When a (11-20) slab of rhombohedral zirconium gallium nitride Zr2GaN (R3m) (film 6.4 angstroms in thickness) is calculated with r2SCAN, the mean distance to the nearest neighbour is 2.241 Å, the distance between the film's outermost nuclei is 4.865 Å and the shortest distance between two atoms is 2.075 Å.
When a (100) slab of tetragonal intermetallic BaPd2Au4 (I4/mmm) (film 10.5 angstroms in thickness) is calculated with r2SCAN, the mean distance to the nearest neighbour is 2.803 Å, the distance between the film's outermost nuclei is 9.708 Å and the shortest distance between two atoms is 2.702 Å.
We ran r2SCAN on the (110) surface of Fe5Co2Pt2Ni (P4mm) (3.8 Å film) and found that its mean distance to the nearest neighbour is 2.442 Å, its distance between the film's outermost nuclei is 2.134 Å and its shortest distance between two atoms is 2.353 Å.
When a (111) slab of cubic intermetallic BaBi3 (Pm-3m) (film 5.8 angstroms in thickness) is calculated with r2SCAN, the mean distance to the nearest neighbour is 3.259 Å, the distance between the film's outermost nuclei is 3.552 Å and the shortest distance between two atoms is 3.135 Å.
We ran HSE06 on a (110) slab of orthorhombic cadmium mercury sulfide Cd3HgS4 (Pmn21) (film 10.8 angstroms in thickness) and found that its mean distance to the nearest neighbour is 2.490 Å, its distance between the film's outermost nuclei is 10.31 Å and its shortest distance between two atoms is 2.411 Å.
We ran r2SCAN on a (110) slab of anatase titanium dioxide (film 4.0 angstroms in thickness) and found that its mean distance to the nearest neighbour is 1.829 Å, its distance between the film's outermost nuclei is 2.804 Å and its shortest distance between two atoms is 1.792 Å.
We ran r2SCAN on a (100) slab of tetragonal As1 Cr3 N1 (I4/mcm) (film 5.3 angstroms in thickness) (remark: doubtful) and found that its mean distance to the nearest neighbour is 2.016 Å, its distance between the film's outermost nuclei is 4.481 Å and its shortest distance between two atoms is 1.881 Å.
When a (110) slab of orthorhombic intermetallic CoNi3Al3 (Imm2) (film 10.5 angstroms in thickness) is calculated with r2SCAN, the mean distance to the nearest neighbour is 2.410 Å, the distance between the film's outermost nuclei is 8.927 Å and the shortest distance between two atoms is 2.340 Å.
When a (100) slab of monoclinic calcium hexafluorotitanate (C2/m) (film 12.3 angstroms in thickness) is calculated with HSE06, the mean distance to the nearest neighbour is 1.903 Å, the distance between the film's outermost nuclei is 11.96 Å and the shortest distance between two atoms is 1.769 Å.
When a (001) slab of monoclinic intermetallic Y4CoPd (C2/c) (film 10.2 angstroms in thickness) is calculated with r2SCAN, the mean distance to the nearest neighbour is 2.693 Å, the distance between the film's outermost nuclei is 8.845 Å and the shortest distance between two atoms is 2.542 Å.
We ran HSE06 on the (001) surface of Cs2PbCl2Br2 (I4/mmm) (8.9 Å film) and found that its mean distance to the nearest neighbour is 3.157 Å, its distance between the film's outermost nuclei is 6.011 Å and its shortest distance between two atoms is 2.841 Å.
When a (001) slab of cubic As1 Rh1 Te1 (P213) (film 6.2 angstroms in thickness) is calculated with PBEsol, the mean distance to the nearest neighbour is 2.447 Å, the distance between the film's outermost nuclei is 4.579 Å and the shortest distance between two atoms is 2.369 Å.
When a (010) slab of monoclinic F1 Hf1 S2 Tl1 (P21/m) (film 3.6 angstroms in thickness) is calculated with HSE06, the mean distance to the nearest neighbour is 2.305 Å, the distance between the film's outermost nuclei is 2.647 Å and the shortest distance between two atoms is 1.910 Å.
When the (010) surface of Sc5SeS5 (P-1) (5.5 Å film) is calculated with r2SCAN, the mean distance to the nearest neighbour is 2.534 Å, the distance between the film's outermost nuclei is 3.943 Å and the shortest distance between two atoms is 2.411 Å.
When a (10-10) slab of hexagonal intermetallic LuCuIn (P-62m) (film 6.3 angstroms in thickness) is calculated with r2SCAN, the mean distance to the nearest neighbour is 2.739 Å, the distance between the film's outermost nuclei is 4.820 Å and the shortest distance between two atoms is 2.671 Å.
We ran PBEsol on a (101) slab of tetragonal intermetallic Zr3Mn2Zn (P4/mmm) (film 6.0 angstroms in thickness) and found that its mean distance to the nearest neighbour is 2.652 Å, its distance between the film's outermost nuclei is 4.998 Å and its shortest distance between two atoms is 2.537 Å.
We ran PBEsol on a (10-10) slab of silver thallium vanadium chloride AgTl2VCl6 (thickness t ≈ 12 Å (ordered-cell indices), F substitution at the outermost Cl sites) and found that its mean distance to the nearest neighbour is 2.438 Å, its height between the outermost atoms is 9.153 Å and its distance from a replaced site to the nearest atom of the rest of the film is 1.817 Å.
We ran r2SCAN on a (110) slab of orthorhombic niobium palladium silicide NbPdSi (Pnma) (film 6.5 angstroms in thickness) and found that its mean distance to the nearest neighbour is 2.439 Å, its distance between the film's outermost nuclei is 5.642 Å and its shortest distance between two atoms is 2.317 Å.
We ran r2SCAN on a (11-20) slab of trigonal intermetallic Ni2AgCuIn2 (P3m1) (film 8.7 angstroms in thickness) and found that its mean distance to the nearest neighbour is 2.557 Å, its distance between the film's outermost nuclei is 8.318 Å and its shortest distance between two atoms is 2.442 Å.
When the (11-20) surface of KZnSb (P-6m2) (11.2 Å film) is calculated with HSE06, the mean distance to the nearest neighbour is 2.855 Å, the distance between the film's outermost nuclei is 9.546 Å and the shortest distance between two atoms is 2.478 Å.
We ran r2SCAN+D3(BJ) on a sheet of HfSeTe (C2/m) (1 layer) and found that its mean distance to the nearest neighbour is 2.736 Å, its height between the outermost atoms is 3.577 Å, its lattice constant a is 3.883 Å and its lattice constant b is 6.698 Å.
When a (100) slab of tetragonal zirconium gallium selenide ZrGaSe (P4/nmm) (film 3.7 angstroms in thickness) is calculated with r2SCAN, the mean distance to the nearest neighbour is 2.526 Å, the distance between the film's outermost nuclei is 3.408 Å and the shortest distance between two atoms is 2.374 Å.
When the (10-10) surface of YAlSi (P-62m) (12.1 Å film) is calculated with r2SCAN, the mean distance to the nearest neighbour is 2.688 Å, the distance between the film's outermost nuclei is 10.92 Å and the shortest distance between two atoms is 2.545 Å.
We ran HSE06 on the (010) surface of PbSn2Te3 (Immm) (6.3 Å film) and found that its mean distance to the nearest neighbour is 2.928 Å, its distance between the film's outermost nuclei is 3.187 Å and its shortest distance between two atoms is 2.901 Å.